With DFT-HSE06, we obtain for a N-on-O substitution in cubic TiSrO3 (remark: a further charge may be stable; not checked against measurements) a highest stable charge of 3 e and a lowest stable charge of -1 e.
With transition-state theory on rev-vdW-DF2//r2SCAN+rVV10, we obtain for the reaction Ta(NMe2)5 → Ta(NMe2)4* + NMe2* (Ta(NMe2)5 = pentakis(dimethylamido)tantalum) at a full inhibitor layer of (dimethylamino)trimethylsilane (bound by SiMe3(NMe2) → SiC5H14N* + ½ H2; 2.0 per nm²), less one molecule per cell, on bare tungsten(110) (A = 1.48 nm², P = 10 Pa) (remark: not checked against measurements; its electronic state is in doubt; the top may be a constrained point on the way into the layer; with estimated vibrations) a Arrhenius activation energy of the reaction from the adsorbed state (250 °C) of 0.93 eV, a log10 of the rate constant of the reaction from the adsorbed state in s⁻¹ (250 °C) of 0.7 and a log10 of the forward rate per site in s⁻¹, ignoring the reverse reaction (250 °C) of -5.1.
With ωB97X-D3(BJ), we obtain for the gas-phase TS connecting the reactants WCl5 and SiF(OSiH3)3 with the products WCl4F and SiCl(OSiH3)3 (doublet path; second reactant: a molecular model of a fluoride; surface modeled: silica) a magnitude of the imaginary frequency of 126 cm-1, a total Hirshfeld charge on the first reactant's atoms of 0.06 e and a net spin population on the first reactant's atoms of 0.99.
Calculations on a Pca2_1 HfO2 (111) slab in vacuum (3 cation layers) (bare slab, in-plane cell relaxed, areas taken before relaxation, polar axis [001]) with r2SCAN+rVV10 (remark: not checked against measurements) yield an energy of the crystal that it was cut from relative to the bulk monoclinic (P21/c) phase of 44.8 meV per cation and a vacuum level at the polarization's positive face minus that at its negative face of -1.39 eV.
Calculations on the reaction Al(acac)* + F* + Sn(acac)2(g) → Al(acac)2* + SnF(acac)(g) at a top Al atom (originally bonded to 3 O and 3 F) on F-terminated α-Al2O3(0001) (15.3 F/nm²) (1.37 nm² slab cell) with HSE06-D3(BJ)//r2SCAN+rVV10 (remark: not checked against measurements; a state may be metastable) yield a reaction energy of the ligand's uptake of -0.27 eV.
With rev-vdW-DF2//r2SCAN+rVV10, we obtain for the removal of one surface atom as MoF4(g) on Mo(110) slab, initially bare, with F surface coverage of 7.2 atoms per square nanometre (0.84 nm² slab cell) (remark: not checked against measurements; an upper bound) a removal energy (at the easiest site found, with any ligands taken from the surface) of 7.36 eV.
With DD-PBE0, we obtain for interstitial H in amorphous In-Ga-Zn oxide (In:Ga:Zn = 1:1:2) (162-atom sample no. 8, Fermi level at the conduction band minimum, against ½H2) (remark: a learned potential made the glass; the activation energy is too high, to judge by measurements) a lowest formation energy plus long-range migration barrier (charge +1) of 0.67 eV.
With ωB97M-V//ωB97X-D3(BJ), we obtain for the gas-phase reaction CoF⁻ → Co⁻ + F (remark: not checked against measurements) a dissociation energy at 0 K of 5.28 eV.
With DFT-HSE06, we obtain for a peroxide O-O bond arising from self-trapping of holes (net charge +2) in amorphous In-Ga-Zn-O with [In]:[Ga]:[Zn] = 2:1:1 (localized within a few Å of an O site at the valence band maximum, originally coordinated by one Ga (1.88 Å) and two Zn (1.88, 1.91 Å)) (remark: a learned potential made the glass; not checked against measurements, and a related check on crystals missed; one site in one model) a transition level below conduction band (+2/0) of 1.58 eV and a transition level above valence band (+2/0) of 0.76 eV.
With PBEsol + Landauer transport, we obtain for the bcc-Ta(110)/hcp-Ru(0001) interface (bottom-to-top order, 9:11 surface-cell match, maximum strain 0.1%, 5° twist between close-packed rows of successive crystals) (remark: the same calculation in r2SCAN missed its lab check; an idealized interface) a specific resistance of 0.729 fΩ m², a mean electron reflection probability (incident from the lower Ta) of 56.6 %, a mean electron reflection probability (incident from the upper Ru) of 54.7 % and a Landauer conductance per area of 0.7628 ×10¹⁵ S/m².
With HSE06 + Boltzmann transport with a constant relaxation time, we obtain for Os3LuB2 [P6/mmm] (r2SCAN lattice parameters and atomic positions) (remark: the same calculation in r2SCAN missed its lab check on Hall coefficients for a constant mean free path; the mean Hall coefficient's sign depends on the scattering that is assumed) an ordinary weak-field Hall coefficient at 295 K (negative if electron-like) (field along a) of 1.40 ×10⁻¹⁰ m³/C, an ordinary weak-field Hall coefficient at 295 K (negative if electron-like) (field along c) of 2.22 ×10⁻¹⁰ m³/C and an ordinary weak-field Hall coefficient at 295 K (negative if electron-like) (averaged over directions) of 1.67 ×10⁻¹⁰ m³/C.
With PBE0-D3(BJ)//ωB97X-D3(BJ), we obtain for the gas-phase ion-pair formation e⁻ + Ta(NtBu)(NH2)3 → Ta(NtBu)(NH2)2⁺ + NH2⁻ + e⁻ (remark: not checked against measurements) a thermochemical threshold energy at 0 K of 10.02 eV.
With optB88-vdW//r2SCAN+rVV10, we obtain for the reaction HfCp(NMe2)3 → Hf(C5H5)(NMe2)2* + NMe2* (HfCp(NMe2)3 = (cyclopentadienyl)tris(dimethylamido)hafnium) on Ru(0001), with a full layer of H in fcc hollows (1.01 nm² cell) (remark: r2SCAN+rVV10 missed its lab check on barriers; a lower path may exist; a lower, reacted state exists; crowded by its periodic images) an activation barrier (from the adsorbed state) of 2.06 eV.
Calculations on Ni adatom on a free-standing 1H-MoS2 monolayer with a V_S2 column vacancy (top and bottom S of the same column missing) with r2SCAN+rVV10 (remark: this method missed its lab check; the top is a crossing of two electronic states) yield an energy relative to the free atom (at the transition state for passing through) of -1.75 eV, an energy relative to bulk Ni (at the transition state for passing through) of 3.10 eV and an energy relative to an adatom on the pristine sheet (at the transition state for passing through) of 1.52 eV.
Calculations on a substitutional Tc impurity in Si (net charge -1 e) with DFT-r2SCAN (remark: such values missed their lab check; one k-point can split like atoms by about 0.3 eV; the frozen core may make Si's shifts 10 to 20% too large) yield an initial-state Si 2p binding-energy shift from the perfect crystal (mean over 4 atoms 2.3 Å from the defect's centre) of -0.81 eV and an initial-state Si 2p binding-energy shift from the perfect crystal (mean over 11 atoms 3.8 Å from the defect's centre) of -0.34 eV.
Calculations on Hf adatom on freestanding monolayer 1T-PtSe2 with DFT-HSE06 (remark: the same atoms are lower as another defect; the spin is unsure; such sites, shapes and spins missed their lab check) yield a net spin moment (charge +2) of 2 μB.
With r2SCAN + T-matrix and Boltzmann transport, we obtain for a B-on-Si substitution in 4H-SiC (4H phase, defect on the Si h site, charge state -1, without free-carrier scattering, orientationally averaged) (remark: this method missed its lab check on dopants that give free carriers; the defect's scattering is probably a little low) a lattice thermal conductivity at 300 K (1e17 defects/cm³) of 429 W/(m K), a lattice thermal conductivity at 300 K (1e18 defects/cm³) of 428 W/(m K), a lattice thermal conductivity at 300 K (1e19 defects/cm³) of 419 W/(m K), a lattice thermal conductivity at 300 K (1e20 defects/cm³) of 363 W/(m K) and a lattice thermal conductivity at 300 K (1e21 defects/cm³) of 218 W/(m K).
Calculations on an O atom (bonded to 1 In and 3 Zn; 3.98 Å from the defect) at interstitial H (charge -1; as a hydroxyl; nearest metals Ga at 2.4 Å, Zn at 2.5 Å, Zn at 2.9 Å, Zn at 2.9 Å and Ga at 3.1 Å) in amorphous InGaZnO4 (cooled at 3 K/ps) with LAK on r2SCAN geometries (remark: such values missed their lab check; a learned potential made the glass; metals trap two of the electrons, and in HSE06 such forms are almost never as stable as charge +1) yield a quadrupole coupling C_Q of ¹⁷O of 2.10 MHz.
With DFT-r2SCAN, we obtain for Pt in an interstitial position in TaSi2 [P6222] (remark: not checked against measurements) a solution energy (against bulk Pt) of 2.65 eV.
With r2SCAN+rVV10//rev-vdW-DF2, we obtain for the reaction CH2CHC* → CHCHC* + H* on Ru/Si-terminated CsCl-type RuSi(110) (remark: the same calculation in rev-vdW-DF2 missed its lab check) an activation barrier from the adsorbed reactant of 1.48 eV.
Calculations on CH2NH* dissociation to CH2* + NH* on Si-terminated WSi2(112) (tetragonal phase) with rev-vdW-DF2 (remark: not checked against measurements; the surface itself rearranges) yield a reaction energy (each species adsorbed separately) of -0.60 eV.
With r2SCAN + Boltzmann transport with a constant mean free path, we obtain for tetragonal V5Si3 (r2SCAN lattice parameters and atomic positions) (remark: not checked against measurements) a transverse orbital magnetoresistance Δρ/ρ (averaged over three axes, with field times mean free path at 100 T nm) of 4.8 %, a transverse orbital magnetoresistance Δρ/ρ (averaged over three axes, with field times mean free path at 1000 T nm) of 87 %, a longitudinal orbital magnetoresistance Δρ/ρ (averaged over three axes, with field times mean free path at 100 T nm) of 2.0 % and a longitudinal orbital magnetoresistance Δρ/ρ (averaged over three axes, with field times mean free path at 1000 T nm) of 28 %.
Calculations on the gas-phase reaction ZrH → Zr + H with PBE0-D3(BJ) (remark: spin-orbit coupling is treated only roughly; a ground state's spin is unsure) yield a Zr-H distance to the leaving ligand in the reactant of 1.859 Å, a total Wiberg-Mayer bond order to the leaving ligand of 0.90, a relaxed force constant of the bond that breaks of 148 N/m, a Bader charge on the leaving ligand in the reactant of -0.57 e and an electronic dissociation energy to unrelaxed fragments of 283 kJ/mol.
With PBEsol on HSE06 geometries, we obtain for a defect pair of an As-on-Si substitution and a missing O atom in alpha-quartz SiO2 [P3221] (charge 0, spin 1/2, about C1 symmetry, nucleus: Si with 3 O at 1.62 to 1.63 Å, with the most spin) a net spin on the atom (in its Voronoi cell) of 0.482 electrons.